DFT results

[r2SCAN+rVV10] Sr3Hf2TiPt6 (Cmmm) (remark: doubtful: it includes the strain energy of another functional's geometry): mixing energy relative to SrHfPt2 and SrTiPt2 in the P4/mmm structure = 3.648 meV per atom